- gaseous Mo(vtms)(CO)5, name: pentacarbonyl(vinyltrimethylsilane)molybdenum: ωB97M-V//ωB97X-D3(BJ) C 2p character of the added electron's orbital in the dissociated anion 48 %, Mo 4d character of the added electron's orbital in the dissociated anion 20 %, O 2p character of the added electron's orbital in the dissociated anion 19 %, excess-electron orbital weight outside the occupied shells of the isolated atoms (dissociated anion) 7 %, √⟨r²⟩ for the orbital holding the added electron in the fragmented anion 2.3 Å